MoI3 [P6_3/mcm]
functional: r2SCAN+U+rVV10
phonon cutoff frequency: 212 1/cm
mean phonon frequency: 105 1/cm
ΘD from the first moment of the phonon DOS: 202 K
widest gap in the phonon density of states: 23 1/cm
zero-point energy: 19.6 meV/atom
cV(298 K): 0.204 kJ/(kg K)

HfSr6O8 [Fm-3m]
functional: r²SCAN
phonon cutoff frequency: 581 1/cm
mean phonon frequency: 256 1/cm
ΘD from the first moment of the phonon DOS: 492 K
widest gap in the phonon density of states: 65 1/cm
zero-point energy: 47.7 meV/atom
cV(298 K): 0.388 kJ/(kg K)

TmZn2 [Imma]
functional: r²SCAN
phonon cutoff frequency: 215 1/cm
mean phonon frequency: 125 1/cm
ΘD from the first moment of the phonon DOS: 240 K
widest gap in the phonon density of states: 0 1/cm
zero-point energy: 23.2 meV/atom
cV(298 K): 0.241 kJ/(kg K)

WOCl4 [I4]
functional: r2SCAN+rVV10
phonon cutoff frequency: 1006 1/cm
zone-center wavenumber νLO of the highest longitudinal mode: 919 1/cm
mean phonon frequency: 241 1/cm
ΘD from the first moment of the phonon DOS: 463 K
widest gap in the phonon density of states: 420 1/cm
zero-point energy: 44.9 meV/atom

Ni5O8 [C2/m]
functional: r2SCAN+U
phonon cutoff frequency: 707 1/cm
zone-center wavenumber νLO of the highest longitudinal mode: 703 1/cm
mean phonon frequency: 433 1/cm
ΘD from the first moment of the phonon DOS: 830 K
widest gap in the phonon density of states: 0 1/cm
zero-point energy: 80.5 meV/atom

CrP2S7 [C2]
functional: r2SCAN+rVV10
phonon cutoff frequency: 575 1/cm
mean phonon frequency: 262 1/cm
ΘD from the first moment of the phonon DOS: 502 K
widest gap in the phonon density of states: 64 1/cm
zero-point energy: 48.7 meV/atom
cV(298 K): 0.627 kJ/(kg K)

Mg3TeO6 [R3]
functional: r²SCAN
phonon cutoff frequency: 771 1/cm
zone-center wavenumber νLO of the highest longitudinal mode: 771 1/cm
mean phonon frequency: 411 1/cm
ΘD from the first moment of the phonon DOS: 789 K
widest gap in the phonon density of states: 27 1/cm
zero-point energy: 76.5 meV/atom
expt.: Mg3TeO6 (R-3): Debye temperature = 320 K

AuAg2AsS4 [I-4]
functional: r²SCAN
remark: has imaginary modes; may be too low, without LO-TO splitting
phonon cutoff frequency: 368 1/cm

FeNdO3 [Pnma]
functional: r2SCAN+U
phonon cutoff frequency: 659 1/cm
mean phonon frequency: 319 1/cm
ΘD from the first moment of the phonon DOS: 612 K
widest gap in the phonon density of states: 54 1/cm
zero-point energy: 59.4 meV/atom
cV(298 K): 0.404 kJ/(kg K)

KSbF4 [Pmmn]
functional: r²SCAN
phonon cutoff frequency: 573 1/cm
zone-center wavenumber νLO of the highest longitudinal mode: 569 1/cm

IrSiTe [P2_1/c]
functional: r²SCAN
phonon cutoff frequency: 476 1/cm
mean phonon frequency: 216 1/cm
ΘD from the first moment of the phonon DOS: 414 K
widest gap in the phonon density of states: 84 1/cm
zero-point energy: 40.1 meV/atom
cV(298 K): 0.193 kJ/(kg K)

Ta2S [Pbcm]
functional: r²SCAN
phonon cutoff frequency: 392 1/cm
mean phonon frequency: 194 1/cm
ΘD from the first moment of the phonon DOS: 372 K
widest gap in the phonon density of states: 22 1/cm
zero-point energy: 36.0 meV/atom
cV(298 K): 0.174 kJ/(kg K)

alpha-P3N5 [C2/c]
functional: r²SCAN
phonon cutoff frequency: 1537 1/cm
zone-center wavenumber νLO of the highest longitudinal mode: 1537 1/cm
mean phonon frequency: 640 1/cm
ΘD from the first moment of the phonon DOS: 1229 K
widest gap in the phonon density of states: 116 1/cm
zero-point energy: 119.1 meV/atom

AlMgY3S7 [P6_3]
functional: r²SCAN
phonon cutoff frequency: 499 1/cm
zone-center wavenumber νLO of the highest longitudinal mode: 499 1/cm
mean phonon frequency: 225 1/cm
ΘD from the first moment of the phonon DOS: 432 K
widest gap in the phonon density of states: 64 1/cm
zero-point energy: 41.9 meV/atom

Sn2MnI6 [P-31m]
functional: r2SCAN+U+rVV10
phonon cutoff frequency: 166 1/cm
zone-center wavenumber νLO of the highest longitudinal mode: 162 1/cm
mean phonon frequency: 78 1/cm
ΘD from the first moment of the phonon DOS: 149 K
widest gap in the phonon density of states: 0 1/cm
zero-point energy: 14.4 meV/atom

BaMgGe [P4/nmm]
functional: r²SCAN
remark: may be too low, without LO-TO splitting
phonon cutoff frequency: 263 1/cm